Simulation summary

## Cd2Zn4S5Te (#143), (0001) plane strained biaxially by -4.5%
GW (G₀W₀@HSE06) results
calculated minimum vertical band gap: 2.924 eV

## K2SnBr6 (#225), with the lattice vectors of K2SnCl6
LDA results
remark: doubtful
reciprocal of the direction-averaged inverse hole effective mass: 0.822 m0

## Ni2CoCuIn2 (#156), (0001) plane strained biaxially by -3%
PBEsol results
cell parameter a: 4.096 Å
lattice parameter c: 5.334 Å
crystallographic density Dx: 10.06 g cm⁻³
mean distance to the closest neighbouring atom: 2.516 Å
minimum first-shell coordination distance d_min of Cu: 2.509 Å
longest Cu–neighbour distance in the first coordination sphere: 2.908 Å

## Hf3Zr3Ru4Ir2 (#123)
SevenNet-l3i5 (machine-learned potential) results
average volume per atom: 18 Å³ per atom

## BaCaScTiO6 (F-43m), on the lattice of BaSrScTiO6
r2SCAN results
mean distance to the closest neighbouring atom: 2.152 Å
average Ca-site bond length (12 nearest neighbors): 2.861 Å

## Ti3Au (#221), with the lattice vectors of Ti3Cu
r2SCAN results
remark: without LO-TO splitting
ω_max(Γ): 298 cm^-1

## Sc5C (#166), shear strain of +4.5% between the [11-20] and [1-100] directions
MACE-MPA-0 (machine-learned potential) results
ΔE vs. the undeformed cell: 6.277 meV atom⁻¹
shear stress τ: 2.097 GPa

## Al2Se3S2 (#8)
mBEEF results
calculated electronic band gap: 1.5 eV